DFT results

| formula | space group | functional | directionally averaged hole effective mass (harmonic mean) [mₑ] |
|---|---|---|---|
| cesium sodium arsenide CsNa2As | R-3m | r2SCAN | 0.341 |